According to ωB97M-V//r²SCAN+rVV10 with a CCSD(T) cluster correction, the reaction GeH4(g) + Cl* → H* + GeH3Cl(g) (exchange with a surface group; the two bonds swap partners) at a surface Si atom on Cl-covered Si(001)-2×1, strained by +1.5% in its plane (2.44 nm² cell) (remark: not checked against measurements) has a surface reaction barrier from the adsorbed reactant, E_act of 1.72 eV, a transition state energy with respect to the isolated reactants of 1.57 eV, an Eb,rev referenced to the adsorbed products of 1.54 eV and an energetic span of the reaction path, desorption included (largest rise from any state to a later one) of 1.72 eV.
According to transition-state theory on HSE06-D3(BJ)//r²SCAN+rVV10, the reaction N-H* + HfCl4 → N-HfCl3* + HCl at a full inhibitor layer of pivalic acid (bound by tBuCOOH + NH2* → C5H9O2* + NH3; 3.4 per nm²) on a-Si3N4 surface bearing 4.3 NH2 groups and 4.3 NH groups per nm² (1.16 nm² cell, gas at 10 Pa) (remark: not checked against measurements; from a constrained structure, not a true saddle; its edge-sharing tetrahedra may be unusually reactive; one patch of a glass that a learned potential made; the slab has a lower form; with estimated vibrations) has an Arrhenius activation energy referenced to the adsorbed state at 250 °C of 3.40 eV, a log10 of the rate constant from the adsorbed state in s⁻¹ at 250 °C of -21.9 and a log10 of the reactive sticking probability at 250 °C of -35.2.
At the HSE level, a copper-on-zirconium substitution (Cu_Zr) in baddeleyite (zirconia) (charge -2, spin 1/2, about C1 symmetry, nucleus: O with 1 Cu at 1.94 Å and 2 Zr at 2.01 to 2.11 Å, 1.94 Å from the atom with the most spin) shows a ¹⁷O hyperfine coupling (Axx + Ayy + Azz)/3 of -45.1 MHz, a ¹⁷O dipolar hyperfine coupling T (A∥ = a_iso + 2T) of -11.3 MHz, a ¹⁷O quadrupole coupling constant of -2.14 MHz, a ηQ of 0.30, a spin-up minus spin-down electron count in the atom's Voronoi cell of 0.065 electrons and a site-projected net spin of s character (PAW sphere) of 0.005 electrons.
According to PBEsol + Boltzmann transport with a constant mean free path, LuAlB4 [Cmmm] (r2SCAN structure, axes c < a < b) (remark: not checked against measurements) has an orbital magnetoresistance with the field perpendicular to the current (three-axis average, field × mean free path = 100 T nm) of 3.6 %, an orbital magnetoresistance with the field perpendicular to the current (three-axis average, field × mean free path = 1000 T nm) of 62 %, a longitudinal orbital magnetoresistance Δρ/ρ at Bℓ = 100 T nm, averaged over three axes of 2.0 % and a longitudinal orbital magnetoresistance Δρ/ρ at Bℓ = 1000 T nm, averaged over three axes of 26 %.
At the HSE level, polar orthorhombic (Pca21) ZrO2 with N on 3.12% of the anion sites and F on 3.12% of the anion sites (stress-free, Zr32O60N2F2 cell, single domain, axis 1 the long one and 3 along the polarization as counted from fluorite) (remark: not checked against measurements) shows a piezoelectric strain coefficient d33 of -1.0 pm/V, a piezoelectric strain coefficient d31 of -4.1 pm/V, a piezoelectric strain coefficient d32 of -2.4 pm/V, a piezoelectric strain coefficient d15 of -4.0 pm/V, a piezoelectric strain coefficient d24 of 6.7 pm/V and an effective thin-film piezoelectric constant d33,f, clamped in plane, along c of -2.82 pm/V.
According to ωB97M(2) with measured sublimation enthalpies and rev-vdW-DF2's formation energy of the solid, the reaction Al(CH3)3(g) + CoCl2(g) → CoAl(s) + 1/2 C2H6(g) + 2 CH3Cl(g) (remark: the same calculation in ωB97M-V missed its lab check) has a reaction enthalpy at 298 K of -1.64 eV.
According to r²SCAN+rVV10, GaN:Ca,Zr (16.7 and 16.7 cat%, respectively), layered hexagonal structure with the layers fixed flat (stress-free, one quasi-random Ga32Ca8Zr8N48 cell) has a cell volume per cation of 24.87 Å³ and a lattice constant ratio (c/a) of 1.340.
At the ωB97M-V//ωB97X-D3(BJ) level, the gas-phase dissociative electron attachment e⁻ + MoCp2(NH2)2 → MoCp(NH2)2⁻ + Cp (remark: not checked against measurements; a ground state's spin is unsure) shows a reaction threshold energy from thermochemistry at 0 K of 1.84 eV.
According to r²SCAN, an In atom (neighbours O at 2.01, 2.07, 2.08 and 2.58 Å; H at 1.89 Å; nearest metal Ga at 3.07 Å; 1.89 Å from the defect) at an O vacancy holding one H (charge +1; as H on metal; the missing O was bonded to 2 In and 2 Zn; nearest metals In at 2.0 Å, Zn at 2.2 Å, In at 2.3 Å, Zn at 2.6 Å and In at 3.4 Å) in a-InGaZnO (In:Ga:Zn = 4:2:3) (remark: not checked against measurements; a learned potential made the glass; without the cell's charged background, about 0.2 eV higher per unit of positive charge; with the core hole its sign may differ) has an In 1s XPS binding energy shift (initial-state approximation) referenced to the mean of all In sites in the defect-free film of 0.59 eV and an In 1s binding energy shift without final-state effects, relative to the same atom in the absence of the defect of 0.28 eV.
At the LAK on r²SCAN geometries level, an O atom (bonded to 2 In, 1 Ga and 1 Zn; 3.96 Å from the defect) at interstitial H (charge -1; as a hydroxyl; nearest metals Zn at 2.4 Å, Zn at 2.5 Å, In at 2.6 Å, In at 2.8 Å and In at 3.0 Å) in a-InGaZnO (In:Ga:Zn = 2:1:1) (remark: such values missed their lab check; a learned potential made the glass; metals trap two of the electrons, and in HSE06 such forms are almost never as stable as charge +1) shows a ¹⁷O NMR quadrupolar coupling parameter C_Q of 1.49 MHz.
According to ωB97M-V//PBE0-D3(BJ), the gas-phase reaction SnMe3(OtBu) → SnMe3(OH) + Me2C=CH2 (remark: not checked against measurements) has an enthalpy of reaction at 298 K of 61.5 kJ mol⁻¹, a ΔrG (298 K, 1 bar) of 4 kJ mol⁻¹, a ΔrG (500 K, 1 bar) of -36 kJ mol⁻¹ and a ΔrG (700 K, 1 bar) of -75 kJ mol⁻¹.
According to HSE, a defect pair of a silicon-on-gallium substitution and a gallium vacancy (Si_Ga–V_Ga) in gallium nitride (charge -1, spin 1/2, about C1 symmetry, nucleus: Si with 4 N at 1.69 to 1.81 Å, part of the defect, 5.15 Å from the atom with the most spin) (remark: the isotropic part lacks core polarization) has an isotropic hyperfine interaction with the ²⁹Si nucleus of -0.22 MHz and a b(²⁹Si) (A∥ = a + 2b) of -0.12 MHz.
According to r²SCAN+rVV10, the reaction Si-CH3 + H2 → Si-H + CH4 of one molecule with one Si-CH3 bond in Si22C22O33H66 model of organosilicate glass (SiCOH) with a methyl-to-silicon ratio of 1 (at one 1.85 Å bond picked for a low transition state, with the attacked Si bonded to 2 O and 2 C, and the leaving C to 3 H and 1 Si at angles of 111°, 111° and 113° to the bond, with the molecule beside it, before it reacts) (remark: the glass is a bond-switching model) has a q_Bader(attacked Si) of 3.04 e, a QTAIM charge of the leaving C atom of -0.76 e, a Bader charge on the attacking H atom of the molecule of 0.00 e and a partial charge (Bader) on the transferred H of 0.00 e.
According to DD-PBE0 + transition-state theory with r²SCAN prefactors, an O vacancy in amorphous In-Zn oxide (In:Zn = 5:1) (174-atom sample no. 4) (remark: a learned potential made the glass; not checked against measurements; corrected for the glass's own relaxation) has a diffusion activation energy of the defect (charge state +2, 100–400 °C) of 1.17 eV and a lg(D0 / cm² s⁻¹), charge state +2, Arrhenius fit over 100–400 °C of -2.3.
At the r²SCAN+rVV10//rev-vdW-DF2 level, CH2CC on the Al/Rh-terminated (110) surface of RhAl (remark: the same calculation in rev-vdW-DF2 missed its lab check) shows a reaction energy of formation from gaseous CH4 and gaseous H2 of 4.76 eV.
According to r²SCAN, Ag_Ti substitutional defect in amorphous Ti35Al15N50 (mean over sites) (remark: not checked against measurements; a learned potential made the glass; only 1 site gave a value; sites were chosen for an easy hop of the host's atom) has a vacancy binding energy, Eb, with a neighbouring Ti vacancy (positive if attractive) of 0.37 eV and an energy barrier for hopping into an adjacent Ti vacancy of 0.86 eV.